## InGaZnO$_4$ (amorphous, quench rate = 3 K/ps), O atom (bonded to 1 In, 1 Ga and 1 Zn; 2.90 Å from the defect) at an O vacancy (charge 0; the missing O was bonded to 1 In, 1 Ga and 2 Zn; nearest metals Zn at 1.4 Å, Zn at 1.7 Å, In at 2.3 Å, Ga at 2.7 Å and Ga at 3.1 Å)
DFT-r2SCAN results
remark: such values missed their lab check; a learned potential made the glass; includes a lasting rearrangement of the glass
¹⁷O QCC (C_Q): -4.41 MHz
asymmetry parameter η of the electric field gradient tensor: 0.81